Computed values

Formula & Case & Functional & Remark & 298 K reaction entropy at 1 bar [J/(mol K)] & ZPE contribution to the enthalpy of reaction [kJ/mol] \\
\hline
the gas-phase protolysis Rh(CH2CHCH2)3 + HN(CH3)2 → Rh(CH2CHCH2)2(N(CH3)2) + CH3CHCH2 & - & ωB97X-D3(BJ) & - & 18.0 & -6.2 \\
gas-phase reaction MoOCl4 + Si(OH)(CH3)(OSiH3)2 → Mo(OSi(CH3)(OSiH3)2)(OH)Cl4 & second reactant: a molecular model of a silanol beside a methyl; surface modeled: a low-k organosilicate & ωB97X-D3(BJ) & - & -201.0 & 5.4 \\
vapor-phase ligand metathesis of SiBr4 with AlH3 giving SiHBr3 and AlH2Br & - & ωB97X-D3(BJ) & - & 30.7 & 8.3 \\
gas-phase reaction Mo(MeCp)(CO)(NO) + Si(OH)2(OSiH3)2 → MoH(OSi(OH)(OSiH3)2)(MeCp)(CO)(NO) & second reactant: a molecular model of a geminal silanol; surface modeled: silica & ωB97X-D3(BJ) & - & -217.4 & -0.1 \\
vapor-phase ligand metathesis of ZrCl4 with AlH3 giving ZrHCl3 and AlH2Cl & - & ωB97X-D3(BJ) & - & 27.7 & 2.2 \\
gas-phase reaction HCl + Si(OH)(OSiH3)3 → H2O + SiCl(OSiH3)3 & second reactant: a molecular model of a lone silanol; surface modeled: silica & ωB97X-D3(BJ) & - & 7.2 & 4.9 \\
gas-phase oxidative addition WCp2 + H2O → WHCp2(OH) & - & ωB97X-D3(BJ) & - & -178.3 & 12.2 \\
gas-phase protolysis SiH3N(CH3)2 + N2H4 → SiH2(N(CH3)2)(NHNH2) + H2 & - & ωB97X-D3(BJ) & - & -40.7 & -18.7 \\
the gas-phase ligand exchange RuF5 + Al(CH3)3 → Ru(CH3)F4 + Al(CH3)2F & - & ωB97X-D3(BJ) & - & 12.2 & 4.3 \\
vapor-phase ligand metathesis of MoF5 with BH3 giving MoHF4 and BH2F & - & ωB97X-D3(BJ) & - & 11.0 & 4.8 \\
gas-phase oxidative addition of H2 to IrCl(CO)2 to form IrH2Cl(CO)2 & - & ωB97X-D3(BJ) & - & -126.1 & 17.3 \\
vapor-phase ligand metathesis of AlF3 with SiCl4 giving AlClF2 and SiCl3F & - & ωB97X-D3(BJ) & - & 21.5 & 0.8 \\
gas-phase reaction Al(CH3CH(CH3)O)(CH3)2 + SiH(NH2)3 → AlH(CH3CH(CH3)O)(CH3) + Si(CH3)(NH2)3 & second reactant: a molecular model of a hydride on nitride; surface modeled: silicon nitride & ωB97X-D3(BJ) & the pair has a much lower bound form, so the molecule may stay on the site instead & -16.2 & -1.5 \\
gas-phase silylation reaction MoOCl4 + SiH2Cl2 → MoO(SiHCl2)Cl3 + HCl & - & ωB97X-D3(BJ) & - & -8.6 & -4.6 \\
gas-phase oxidative addition RhCp(CO) + Si2H6 → Rh(SiH3)2Cp(CO) & - & ωB97X-D3(BJ) & - & -175.9 & 13.6 \\
gas-phase oxidative insertion of Rh(acac) into CH3OH to give RhH(CH3O)(acac) & acac: acetylacetonate & ωB97X-D3(BJ) & a ground state's spin is unsure & -190.1 & -3.4 \\
gas-phase reaction MoF6 + cyclo[CH2SiH2CH2SiH2] → Mo(CH2SiH2CH2SiH2F)F5 & second reactant: a molecular model of a carbosilane ring of two Si; surface modeled: a low-k organosilicate & ωB97X-D3(BJ) & - & -139.5 & 9.0 \\
gas-phase reaction Si(CH3)3(OCH3) + HOSiH2OSiH2OH → Si(CH3)3(OSiH2OSiH2OH) + CH3OH & second reactant: a molecular model of a pair of neighbouring silanols; surface modeled: silica & ωB97X-D3(BJ) & - & -24.1 & 1.8 \\
gas-phase oxidative addition of H2 to RuH2(PF3)3 to form RuH4(PF3)3 & - & ωB97X-D3(BJ) & a species has a lower, rearranged form & -120.6 & 12.5 \\
the gas-phase reaction MoCl5 + SiH3OSiOSiH3 → Mo(SiCl(OSiH3)2)Cl4 & second reactant: a molecular model of a twofold Si, which is a silylene; surface modeled: silica & ωB97X-D3(BJ) & the new group bends back onto the metal, which a surface may not allow & -203.5 & 8.9 \\
the gas-phase abstraction Si(CH3)3(N(CH3)2) + OH → Si(CH2)(CH3)2(N(CH3)2) + H2O & - & ωB97X-D3(BJ) & - & 12.7 & -2.2 \\
gas-phase oxidative addition of HI to Pt(CH2CHCH2)2 to form PtH(CH2CHCH2)2I & - & ωB97X-D3(BJ) & a species has a lower, rearranged form & -140.8 & 14.7 \\
gas-phase abstraction Al(N(CH3)2)3 + OH → Al(CH3NCH2)(N(CH3)2)2 + H2O & - & ωB97X-D3(BJ) & - & 27.7 & -3.1 \\
gas-phase reaction HfCl4 + SiH(OSiH3)3 → HfHCl3 + SiCl(OSiH3)3 & second reactant: a molecular model of a hydride; surface modeled: silica & ωB97X-D3(BJ) & - & 32.5 & -5.9 \\